bare Ag(111) substrate, ordered monolayer of the thiol C7H8S (R-SH → RS* + ½ H2, R = benzyl), 3.47 molecules/nm², 1 per cell by rev-vdW-DF2 (remark: this kind of calculation missed its lab check; without the metal adatoms that real thiolates bind) → monolayer thickness (from the uncoated surface's top atom to the molecules', not counting H) 5.9 Å